Simulation summary

r2SCAN meta-GGA run on intermetallic Ta3W13 (Amm2, #38) finished: magnetization M = 0.00 μB per atom
r2SCAN meta-GGA run on β-silicon triboride finished: magnetization M = 0.00 μB per atom
r2SCAN+rVV10 run on In2GeTe4 (I-4, #82) finished: magnetization M = 0.00 μB per atom
r2SCAN meta-GGA run on strontium palladium silicide (Sr2Pd3Si5) (Ibam, #72) finished: magnetization M = 0.00 μB per atom